At the r2SCAN level, Zr₄CoGe₃ (Pm) shows a ΔEf of -0.73 eV atom⁻¹. According to r2SCAN+rVV10, RbBCl3 (Pnnm) has a ΔEf of -1.60 eV atom⁻¹. At the r2SCAN+rVV10 level, VSeBr (C2/m) shows a ΔEf of -1.09 eV atom⁻¹. At the r2SCAN level, Pd₁₄PtAg (Amm2) shows a ΔEf of 0.01 eV atom⁻¹. At the r2SCAN level, Ba₂RhZn (P2₁/m) shows a ΔEf of -0.30 eV atom⁻¹. At the r2SCAN level, La₂CoNi₃Si₄ (P4̄m2) shows a ΔEf of -0.75 eV atom⁻¹. At the r2SCAN level, Ni3Al4 (Ia-3d) shows a ΔEf of -0.65 eV atom⁻¹. According to r2SCAN, Rb₂CuZnF₆ (P4/mmm) has a ΔEf of -2.58 eV atom⁻¹. According to r2SCAN+U, RbK₂GdCr₂O₈ (C2) has a ΔEf of -2.36 eV atom⁻¹. According to r2SCAN, RuPt₆Zn (P4/mmm) has a ΔEf of -0.18 eV atom⁻¹. At the r2SCAN level, NbMnCo₂ (Fm3̄m) shows a ΔEf of -0.23 eV atom⁻¹. At the r2SCAN level, Ti₅NbPd₄ (P4/mmm) shows a ΔEf of -0.41 eV atom⁻¹. According to r2SCAN+rVV10, HgGa₂Po₄ (I4̄) has a ΔEf of -0.18 eV atom⁻¹. According to r2SCAN+rVV10, CsNa₂SbS₄ (I4̄2m) has a ΔEf of -1.00 eV atom⁻¹. According to r2SCAN, Y₅Sc (Cmmm) has a ΔEf of 0.07 eV atom⁻¹. At the r2SCAN+rVV10 level, Tl₂GeTe₅ (P4/mbm) shows a ΔEf of -0.19 eV atom⁻¹.